When BiScO₄ (space group C2/c, No. 15) is calculated with hybrid DFT (HSE06), the calculated minimum vertical gap between the valence and conduction bands is 2.60 eV, the theoretical density is 7.36 g/cm³ and the energy relative to competing phases is 113 meV atom⁻¹.

When PbO₂ (space group Pnma, No. 62) is calculated with DFT (r2SCAN), the net magnetic moment μ is 0.00 μB per atom.

We ran DFT (r2SCAN) on Y₂₀Si₁₁Sb (space group Amm2, No. 38) and found that its shear elastic modulus is 56 GPa and its E is 134 GPa.

When HfGeSe3 (space group Pnma) is calculated with hybrid DFT (HSE06), the calculated E_g is 1.30 eV.

When Mg₂IrSi (space group P6₃/mmc, No. 194) is calculated with DFT (LDA), the E_f is -0.62 eV atom⁻¹.

We ran DFT (r2SCAN) on the (100) surface of DyPd2Sn (space group Fm-3m) and found that its surface energy per unit area is 1.26 J/m^2.

When PbErCuSe3 (space group Pnma) is calculated with HSE06 with spin-orbit coupling where it matters, averaged at 300 K, over all directions (remark: without spin-orbit coupling), the avg. m_h* at the HSE06 level is 0.98 m_0.

When Y₂₄Al₇RhO₄₈ (space group P1, No. 1) is calculated with DFT (r2SCAN), the theoretical density is 5.05 g/cm³, the energy relative to competing phases is 43 meV atom⁻¹ and the E_coh is 6.96 eV atom⁻¹.

We ran DFT (r2SCAN) on Ba₂AsBr (space group R3̄m, No. 166) and found that its volume per atom is 39.0 Å³/atom.

When Al₂Ge₂O₇ (111̄) (space group C2/c, No. 15) is calculated with r2SCAN+rVV10, the χ (semilocal DFT) is 4.04 eV and the ionisation energy I at the semilocal level is 8.49 eV.

We ran r2SCAN+rVV10 on Ag₆Cd₂Sn (space group P1̄, No. 2) and found that its theoretical density is 10.02 g/cm³, its energy relative to competing phases is 23 meV atom⁻¹, its E_coh is 2.82 eV atom⁻¹ and its density of states at the Fermi level is 0.27 per eV per atom.

When interstitial Ag in Mg₃CdSe₄ (space group P4̄3m, No. 215) is calculated with r2SCAN+rVV10, the relaxation volume Ω_rel of an interstitial silver atom is 23.2 Å^3 and the change in total magnetic moment of the cell on adding one Ag atom is 0.00 Bohr magnetons.

When SmCuZnAs₂ (space group P3m1, No. 156) is calculated with DFT (r2SCAN), the E_f is -0.82 eV atom⁻¹.

When ReFe₁₅Pt₄₀ (space group P1, No. 1) is calculated with DFT (r2SCAN), the maximum on-site magnetic moment is 3.44 Bohr magnetons, the μ_0M_s is 0.87 T, the absolute spin polarisation at the Fermi level is 42 % and the E(lowest non-FM order) − E(FM) is 25 meV per magnetic atom.

We ran r2SCAN+rVV10 on Ag₂HgSe₂ (001) (space group C2/m, No. 12) and found that its surface energy per unit area is 0.35 J/m^2.

When ilmenite-type ZnMnO₃ is calculated with hybrid DFT (HSE06), the volume per atom is 9.8 Å³/atom.

We ran hybrid DFT (HSE06) on alpha-Mg₂GeO₄ and found that its calculated E_g is 5.50 eV. In the lab, Mg2GeO4 (spinel, Fd-3m) shows an optical gap of 5.1 eV (film, spectroscopic ellipsometry).

We ran DFT (r2SCAN) on LaNi₂Si (space group Cmcm, No. 63) and found that its theoretical density is 6.87 g/cm³, its energy relative to competing phases is 40 meV atom⁻¹, its E_coh is 5.10 eV atom⁻¹ and its density of states at the Fermi level is 0.67 per eV per atom.

When Sr₂Pd₃ (space group Cmce, No. 64) is calculated with DFT (r2SCAN), the volume per atom is 23.4 Å³/atom.

We ran DFT (r2SCAN) on the (11-20) surface of Fe8Al3 (space group R-3m) and found that its surface energy per unit area is 2.16 J/m^2.

When La₃RhBi (space group Pnma, No. 62) is calculated with r2SCAN+rVV10, the E_f is -0.90 eV atom⁻¹.

When interstitial Cu in Mg2GaSbN4 (space group Pmn21) is calculated with a hydrogen-like model (on r2SCAN's band mass) (remark: a hydrogen-like estimate), the depth of the donor charge transition level from the CBM is 0.03 eV and the ionisation energy of the defect's deepest level with respect to the closer band edge is 0.03 eV.

When TmAgTe₂ (space group P3̄m1, No. 164) is calculated with hybrid DFT (HSE06) (remark: 4f levels left out), the calculated minimum vertical gap between the valence and conduction bands is 1.92 eV and the calculated E_gap with SO coupling is 0.94 eV.

We ran DFT (r2SCAN) on CdTiO₃ (space group Pna2₁, No. 33) and found that its electron polaron level depth (E_CBM − ε_pol) is 0.52 eV, its electron self-trapping energy is 0.14 eV and its energy level below the CBM of an electron self-trapped on Ti is 0.52 eV.

We ran r2SCAN+rVV10 on YSbSe₃ (space group P2₁/m, No. 11) and found that its theoretical density is 5.24 g/cm³, its energy relative to competing phases is 30 meV atom⁻¹ and its E_coh is 4.26 eV atom⁻¹.

We ran r2SCAN+rVV10 on LiTaO₂ (space group P6₃/mmc, No. 194) and found that its shear elastic modulus is 124 GPa and its E is 303 GPa.

We ran r2SCAN+rVV10 on Mg₂V₂O₇ (space group C2/c, No. 15) and found that its E_ST(h⁺) is 0.59 eV and its self-trapped hole (STH) level above E_v is 1.53 eV.

We ran DFT-PBEsol on PdSc₇Hf₁₆N₁₆ (space group Fmmm, No. 69) and found that its net magnetic moment μ is 0.00 μB per atom.

We ran r2SCAN+rVV10 on VIn₃₁Sn₁₆Se₁₆ (space group P2, No. 3) and found that its E_f is -0.27 eV atom⁻¹.

We ran DFT (r2SCAN) on Ni₇AlS₁₆ (space group R3̄, No. 148) and found that its theoretical density is 4.24 g/cm³, its energy relative to competing phases is 45 meV atom⁻¹ and its E_coh is 3.94 eV atom⁻¹.

We ran DFT (r2SCAN) on the (10-14) surface of Na2BrCl (space group R-3m) and found that its surface energy per unit area is 0.18 J/m^2.

We ran the study of adsorption in HSE06 (starting from r2SCAN's structures) on NaNd(SO₄)₂ (001) (space group P1̄, No. 2) and found that its E_ads of H₂O (HSE06) is -0.83 eV, its E_ads of NH₃ (HSE06) is -1.01 eV and its ΔE_ad(H₂O) − ΔE_ad(NH₃) from hybrid DFT (HSE06) is 0.18 eV.